Computed values

Calculations on RuCl4 adsorbed on Ru(0001) precovered with 4.9 C2H5 per nm² (1.02 nm² cell) with rev-vdW-DF2 (remark: this method missed its lab check on clean surfaces; the layer rearranges into a higher form than its reference, and a lower one may exist; it may split as it lands; the layer has a lower arrangement that the search missed; the search may have missed a lower arrangement of the layer) yield a change in adsorption energy from the clean surface (positive if weaker) of 1.87 eV.

Calculations on Mo(PhEt)2 adsorbed on Mo(321) precovered with 7.8 O per nm² (1.67 nm² cell, PhEt: ethylbenzene) with optB88-vdW//rev-vdW-DF2 (remark: the same calculation in rev-vdW-DF2 missed its lab check on clean surfaces; a pose with a barely broken bond is lower; an adsorbate's ring lies on the surface, and has nearly left its metal; an adsorbed state may be short-lived; it binds differently on the clean surface) yield a change in adsorption energy from the clean surface (positive if weaker) of 3.13 eV.

With r²SCAN+rVV10//rev-vdW-DF2, we obtain for atomic N on MeCp/Rh(111) (1.9 MeCp per nm²) (cell cross-section 1.57 nm^2) (remark: the same calculation in rev-vdW-DF2 missed its lab check on clean surfaces; the slab's lower magnetic state isn't used; the clean surface's cell may differ in width) a change in adsorption energy from the clean surface (positive if weaker) of 0.02 eV.